## CaS2O5 in C2/c, on the lattice of CaSe2O5
HSE results
calculated VBM–CBM gap: 5.10 eV

## Cu3SbSe4 in Pmm2
BLYP results
density of states N(E) averaged over approximately EF ± 0.4 eV: 0.554 states/eV per atom

## Cs2CuCo3F12 in R-3m
PBE+U results
atomic volume: 15.8 Å^3/atom

## rubidium scandium bismuth telluride (Rb2Sc2Bi2Te) in I4/mmm
PET-OMat-S (machine-learned potential) results
remark: without LO-TO splitting
highest optical phonon frequency at Γ: 321 cm-1

## palladium nickel silicide (Pd2NiSi4) in C2/m
LDA results
density of states N(E) averaged over approximately EF ± 0.2 eV: 0.340 states/eV per atom

## scandium silver copper fluoride (ScAgCu2F8) in I-4, +2.4% isotropic strain within the (001) plane
SCAN+rVV10 results
maximum spin magnetic moment on a single atom: 0.799 Bohr magnetons

## FePt5 in C2/m
PET-OMat-S (machine-learned potential) results
Voigt–Reuss–Hill shear modulus: 69.47 GPa
Young's modulus (Voigt–Reuss–Hill average): 183.0 GPa
polycrystalline Poisson's ratio ν (Hill average): 0.317
aggregate compressional wave velocity VP: 3.710 km s⁻¹
polycrystalline transverse sound velocity: 1.920 km s⁻¹
θD from the mean sound velocity: 258.6 K

## Ga2AlN2P in P63mc
rev-vdW-DF2 results
calculated VBM–CBM gap: 0.00 eV

## wurtzite beryllium oxide
r²SCAN results
calculated smallest direct gap: 8.534 eV
measured: band gap 10.6 eV

## molybdenum titanium vanadium oxide (Mo2TiVO8) in Cmmm
HSE results
remark: not the ground state
atomic volume: 10.5 Å^3/atom

## Fe-In compound FeIn4 in Im-3m, magnetic ordering: 120° spiral
r²SCAN results
density of states N(E) averaged over approximately EF ± 0.4 eV: 0.538 states/eV per atom
maximum spin magnetic moment on a single atom: 2.521 Bohr magnetons

## Nb4GaC2P in P-6m2
AM05 results
calculated VBM–CBM gap: 0.00 eV

## In4Ga2AlAs7 in C2, -1.6% biaxial strain in the (001) plane
MACE-MPA-0 (machine-learned potential) results
atomic volume: 26.6 Å^3/atom

## SiNbO4 in I-4m2
r²SCAN results
density of states N(E) averaged over approximately EF ± 0.2 eV: 0.550 states/eV per atom

## Zr-Au-In compound ZrAuIn in P42/mmc
optB86b-vdW results
remark: doubtful: it includes the strain energy of another functional's geometry
ΔE relative to the F-43m configuration: 307.1 meV/atom

## magnesium scandium telluride (MgSc2Te4) in Ama2
LDA results
directionally averaged hole effective mass (harmonic mean): 1.448 mₑ

## copper cadmium gallium telluride (CuCd2GaTe4) in Pmn21
LDA results
effective mass of electrons: 0.04 mₑ

## palladium cobalt nickel antimonide (Pd2CoNiSb8) in P-1, -0.75% isotropic strain within the (001) plane
GGA-PBEsol results
atomic volume: 20.9 Å^3/atom

## GeSiC in Ima2, external pressure of 4.5 GPa
r2SCAN+D3(BJ) results
atomic volume: 12.9 Å^3/atom

## Co-Pd-Ni compound Co2PdNi4 in I4mm
GGA-PBEsol results
ΔHf: 0.04 eV/atom

## tantalum niobium indium carbide (TaNbInC) in P-3m1
GGA-PBEsol results
density of states N(E) averaged over approximately EF ± 0.2 eV: 0.420 states/eV per atom
Voigt–Reuss–Hill shear modulus: 109.2 GPa
Young's modulus (Voigt–Reuss–Hill average): 272.4 GPa
C11: 321.3 GPa
C12: 88.34 GPa
C13: 125.7 GPa

## LiTaS3 in Pnma
r²SCAN results
directionally averaged hole effective mass (harmonic mean): 0.873 mₑ

## Ta-W-Mo compound Ta3W6Mo2 in C2/m
r²SCAN results
atomic volume: 16.3 Å^3/atom

## Zr4C2SO in R-3m
r²SCAN results
atomic volume: 14.1 Å^3/atom